Calculated properties

With TM, we obtain for Ti4Ag4Cu4Al3Ga (space group P-43m) a N(E) within ~0.4 eV of EF of 0.555 states/eV per atom.

Calculations on GdCu2Ge2 (space group I4/mmm) with PET-OMat-S (machine-learned potential) yield a Hill shear modulus of 51.65 GPa, a VRH-averaged elastic modulus E of 131.4 GPa, a C11 of 168.6 GPa, a C12 of 40.77 GPa, a C13 of 72.51 GPa and a C33 of 156.8 GPa.

Calculations on a (100)-oriented InGa4Sb5 surface (space group #44) (6.6-Å-thick slab) with r2SCAN meta-GGA yield a specific surface energy of 0.6 J m⁻².

Calculations on the (100) surface of gadolinium vanadate (GdVO4) (space group #141) (7.2-Å-thick slab) with DFT (PBEsol) yield an EA of 4.2 eV.

Calculations on neutral Pt on the Ir site in Mg3Ir2PtIn3 (space group #189) (27-atom host supercell, chemical potentials taken from the elemental phases) with r²SCAN+SOC (remark: doubtful: it includes the strain energy of another functional's geometry) yield an E_f of -0.8 eV.

Calculations on YAuCuIn (space group #216) with r2SCAN meta-GGA yield a N(E) within ~0.2 eV of EF of 0.358 states/eV per atom and a Fermi-surface average of vF of 7.516 10⁵ m/s.

With r²SCAN+D3(BJ), we obtain for In5Ga3Te4Se4 (space group #8) a harmonic average of the effective mass of holes over crystal directions of 0.361 m0.

With OFR2, we obtain for Hf3PtS4Te4 (space group #10) a N(E) within ~0.4 eV of EF of 0.268 states/eV per atom.

With DFT (PBEsol), we obtain for a (100)-oriented BaPdInSn2 surface (space group #107) (7.3-Å-thick slab) a specific surface energy of 0.8 J m⁻².

With DFT-LDA, we obtain for Ca5Mg (space group P4/mmm) an enthalpy of formation of 0.0 eV atom⁻¹.

With SevenNet-0 (machine-learned potential), we obtain for MnFeCo6Ni6 (space group #174) a polycrystalline transverse sound velocity of 2.778 km/s and a Debye characteristic temperature from elastic data of 416.5 K.

With DFT (PBEsol), we obtain for a neutral interstitial O atom in Pd5Te (space group #65) (36-atom cell, Pd-rich growth conditions) an E_f of 0.9 eV.